Simulation summary

According to HSE06, Pd on Ga's site in wurtzite GaN (P63mc) (charge +1, spin 1, about C3v symmetry, nucleus: Ga with 4 N at 1.94 to 1.99 Å, 5.14 Å from the atom with the most spin) has a ⁶⁹Ga quadrupole coupling constant of 10.2 MHz, a η of 0.00 and an integrated spin magnetization in the atom's Voronoi volume of 0.000 electrons.